Simulation summary

adsorbate-free Cu(111), surface Cu atom (bonded to 12 Cu; 2.0 Å below the surface's top heavy atom; one of 16 alike) / r2SCAN ΔSCF on r2SCAN+rVV10 geometries / Cu 2p3/2 core-level binding energy relative to E_F (calibrated against one experimental peak): 932.77 eV / Cu 2p3/2 binding energy shift relative to the substrate peak: -0.03 eV / initial-state component of the Cu 2p3/2 binding energy shift with respect to the substrate line: -0.05 eV / ΔBE_final(Cu 2p3/2) vs. substrate peak: 0.02 eV